Computed values

RbDyCdSe3 (Cmcm) / r2SCAN+rVV10 / elongation of the equilibrium crystal habit 1.07 / particle flatness (Wulff model) 1.47 / Wulff area fraction of the main facet family 37 % / average surface energy of the equilibrium crystal shape 0.47 J/m² / formation energy ΔEf for a 5 nm crystallite -1.465 eV atom⁻¹ / Wadell sphericity of the Wulff polyhedron 0.89
Sc3AsTe2 (R-3m, rhombohedral), (01-18) surface / r2SCAN+rVV10 / γ_surf 0.95 J/m²